Computed values

formula & space group & case & functional & remark & result \\
\hline
tetragonal PbZrO3 & P4mm, #99 & - & PBEsol & doubtful: it includes the strain energy of another functional's geometry & energy relative to the I4/m structure -56.05 meV/atom \\
monoclinic AlSc2N3 & C2/m, #12 & ordering with C2/m symmetry, 44% of pairs unlike & r2SCAN & - & density 4.218 g/cm³; mean distance to the nearest neighbour 2.148 Å; lattice constant a 16.01 Å; lattice constant b 3.088 Å; lattice constant c 5.357 Å; β of the conventional cell 109.1 ° \\